Simulation summary

According to HSE06@PBE, a 2D sheet of GaTe (R3m) (2-layer stack) has an electron affinity of 3.66 eV.
According to LDA, SnGe<sub>3</sub>Se<sub>2</sub>Te<sub>2</sub> (010) (Cm) (film thickness 10.3 Å) has an IP of 4.82 eV.
At the HSEsol level, a nitrogen-for-oxygen substitution (N<sub>O</sub>) (next to 2 Ta) in TaNbO<sub>5</sub> (Pmn2<sub>1</sub>) (dopant: N, 10%) shows a calculated energy of the lowest unoccupied state relative to the highest occupied state of 0.000 eV, a net μ<sub>spin</sub> per cell of 1 μB and a maximum atom-resolved spin moment of 0.641 μB.
According to HSE, a 2D sheet of BP has a calculated energy gap of 1.40 eV.
According to GGA-PBE, YVRu2 (P4/mmm) (remark: doubtful: it includes the strain energy of another functional's geometry) has a formation energy from the elements of -0.21 eV atom⁻¹.
According to GGA-PBEsol, Na2Sb2TeSe3 (Pm) has a formation energy from the elements of -0.57 eV atom⁻¹.
At the RPBE level, Zn<sub>6</sub>TeS<sub>2</sub>Se<sub>3</sub> (100) (C2) (film thickness 6.0 Å) shows a calculated energy gap of 1.85 eV.
At the WC level, tetragonal SrWO<sub>4</sub> (001) (film thickness 5.9 Å) shows an electron affinity of 2.26 eV.
According to PW91, PtNiGeSi (010) (P2<sub>1</sub>/m) (film thickness 7.2 Å) has a work function φ of 4.75 eV.
According to PBE+D3(BJ), a 2D sheet of W<sub>2</sub>MoS<sub>3</sub>Se<sub>3</sub> (Cm) (2-layer stack) has a mean nearest-neighbour distance of 2.444 Å, a vertical height h between the lowest and highest atoms of 9.688 Å and an average spacing between neighboring layers of 6.250 Å.
According to PET-OMat-S (machine-learned potential), the neutral tungsten vacancy (V<sub>W</sub>) in TaWC (P3m1) (27 atoms per supercell, pure elements as reference) has an E<sub>form</sub> of 2.92 eV.
At the GGA-PBEsol level, a neutral lithium interstitial defect (Li<sub>i</sub>) in CuAlTe<sub>2</sub> (R3m) (supercell size: 28 atoms) shows a density of electronic states g(E) within roughly 0.4 eV on either side of the Fermi level of 0.160 states/eV per atom.
At the LDA level, a bismuth-for-tellurium substitution (Bi<sub>Te</sub>) (site 2 of 5) in Ge<sub>2</sub>InSbTe<sub>5</sub> (P3m1) (dopant: Bi, 5%) shows a density of electronic states g(E) within roughly 0.4 eV on either side of the Fermi level of 0.343 states/eV per atom.
At the GGA-PBEsol level, monoclinic InGaO<sub>3</sub> (100) (film thickness 19.0 Å) shows an IP of 6.71 eV.
At the LDA level, α-WSi<sub>2</sub> shows a formation energy from the elements of -0.43 eV atom⁻¹. In the lab, WSi2 (I4/mmm) shows a formation enthalpy of -22.2 kcal/mol (298 K).
According to SevenNet-0 (machine-learned potential), SnSiO4 (C2221) has a volume per atom of 17.8 A^3/atom.